ordered Sn0.25Ge0.25Si0.5O2 (P1, No. 1) by SevenNet-0 (machine-learned potential) => speed of sound (shear waves, polycrystal) 2.798 km s⁻¹, θD from the mean sound velocity 354.6 K
Gd2BiO2(101) surface (I4/mmm, No. 139), film thickness 11.2 Å by PBEsol => largest on-site spin moment 6.763 μB
GaAl2(001) surface (Immm, No. 71), film thickness 13.0 Å by r2SCAN => density of states within about 0.2 eV of the Fermi energy 0.424 states/eV per atom
Ag7AuZn8 (Pm-3m) by MACE-MPA-0 (machine-learned potential) => G_VRH 19.20 GPa, Hill-averaged Young's modulus 53.78 GPa, elastic constant C11 95.47 GPa, elastic constant C12 87.82 GPa, elastic constant C44 47.22 GPa, maximum zone-centre phonon frequency ω_max of the modelled cell 162.8 1/cm
Ge2SiC (P3m1, No. 156), magnesium incorporated on the silicon sublattice, substituted fraction x = 1/9 by PBEsol => cell length a 3.492 Å, lattice parameter c 6.135 Å, mean dopant–nearest-neighbour distance 2.024 Å, change in cell volume per atom -0.645 %
ordered PtGe0.5Si0.5, (001)-oriented slab, ca. 11 Å thick, in the ordered crystal's own setting, outermost Si sites occupied by C by PBEsol => average distance from each atom to its closest neighbor 2.201 Å, height difference Δz between the highest and lowest atoms 8.608 Å, minimum distance d_min from a substitution site to any atom in the rest of the slab 1.926 Å
rock-salt HfN(001) surface (Fm-3m, No. 225), film thickness 9.0 Å by PBEsol => average distance from each atom to its closest neighbor 2.175 Å, separation of the film's two opposite outermost atomic planes 6.825 Å, shortest interatomic contact 2.103 Å
CaHgBi (F-43m, No. 216) by PBEsol => cell length a 7.146 Å